First-principles data

r2SCAN meta-GGA run on AlInScY [P4mm] finished: magnitude of C_Q(Al) = 0.257 MHz, max. NQR freq. (Al) = 0.077 MHz
HSE06 hybrid DFT run on C6H6N4S4 [C2/c] finished: calculated E_g (direct) = 4.42 eV, calculated E_g (with SOC) = 4.39 eV